DFT results

TiGeS₂Se₂, nanosheet; RPBE (remark: doubtful: the cell and its end members may not have kept one structure); enthalpy of mixing from the two-dimensional end members TiSSe and GeSSe of the same structure type 2.045 meV atom⁻¹